First-principles data

low-density a-InGaZnO$_{4}$ (ρ = 4.75 g/cm³), Zn atom (bonded to 4 O at 1.87 to 2.10 Å), quenched structure 2, no defects / LAK on r2SCAN geometries (remark: such values missed their lab check; a learned potential made the glass) / zinc-67 quadrupolar coupling C_Q 19.7 MHz